[N12-SX] Cs2SiH2F4 (C2/m), (010) surface, 8.8 Å film: conduction band minimum below the vacuum level = 1.7 eV
[SCAN+rVV10] monoclinic Cd3Hg2Se2Te3 (010) surface (Cm), 6.7 Å slab: conduction band minimum below the vacuum level = 4.2 eV
[DFT-HSE06] GaBr2, (001) film, about 10 Å thick, with I for the outermost Br: conduction band minimum below the vacuum level = 3.3 eV
[DFT-PBEsol] In6Ga2TeSe7, sheet (remark: doubtful): conduction band minimum below the vacuum level = 4.2 eV
[DFT-r2SCAN] CsHg2InSe4 (I222), (010) surface, 12.6 Å film: conduction band minimum below the vacuum level = 3.9 eV
[N12] orthorhombic CaSn2S5 (Pmmn), atomically thin sheet, 2 ML: conduction band minimum below the vacuum level = 4.8 eV
[HISS] InGeS3, atomically thin sheet: conduction band minimum below the vacuum level = 4.4 eV
[r²SCAN+D3(BJ)-ATM] Li2AcBS4 (I-42m), (100) surface, 9.5 Å film: conduction band minimum below the vacuum level = 3.9 eV
[TASK] rhombohedral CdS (11-20) surface (R3m), 6.2 Å slab: conduction band minimum below the vacuum level = 2.9 eV [lab value: CdS (P63mc): electron affinity = 4.5 eV]
[N12-SX] cubic Cs2LuAgF6 (110) surface (Fm-3m), 6.4 Å slab: conduction band minimum below the vacuum level = 2.6 eV
[HSE12s] HfPt2S3Se3, Te atom occupying a S lattice site (TeS) (site 2 of 3) in a sheet, 1-in-9 replacement: conduction band minimum below the vacuum level = 4.4 eV
[r²SCAN+D4] BeCu2I4 (I-42m), (101) surface, 5.3 Å film: conduction band minimum below the vacuum level = 2.1 eV
[DFT-PBEsol] geikielite (MgTiO3) (R-3), (10-11) surface, 4.2 Å film: conduction band minimum below the vacuum level = 2.0 eV
[r²SCAN+D3(BJ)-ATM] monoclinic In4GaP2As3 (100) surface (C2), 18.7 Å slab: conduction band minimum below the vacuum level = 3.6 eV
[DFT-HSE06] InGa4P2As3 (I-4m2), (100) surface, 8.0 Å film: conduction band minimum below the vacuum level = 3.8 eV
[N12-SX] Na2CdSTe (P3m1), (11-20) surface, 4.6 Å film: conduction band minimum below the vacuum level = 1.9 eV
[DFT-HSE06] Sc2CF2, atomically thin sheet: conduction band minimum below the vacuum level = 3.4 eV
[DFT-r2SCAN] tetragonal TaAsO5 (100) surface (P4/n), 13.3 Å slab: conduction band minimum below the vacuum level = 5.0 eV
[DFT-HSE06] LaTaO4 (Cmc21), (110) surface, 3.8 Å film: conduction band minimum below the vacuum level = 1.3 eV
[DFT-HSE06] rhombohedral NiSnO3 (0001) surface (R-3), 9.2 Å slab: conduction band minimum below the vacuum level = 4.3 eV
[DFT-r2SCAN] perite (PbBiO2Cl), (110) face, 20.4 Å slab: conduction band minimum below the vacuum level = 2.9 eV
[PBEsol+D3] Bi2Sb2Se3Te3, atomically thin sheet: conduction band minimum below the vacuum level = 5.0 eV
[HISS+SOC] monoclinic ZnSnAsSb (010) surface (Cc), 12.9 Å slab: conduction band minimum below the vacuum level = 4.3 eV
[MS-B86bl] monoclinic InGa3AlP5 (010) surface (Cm), 7.8 Å slab: conduction band minimum below the vacuum level = 3.9 eV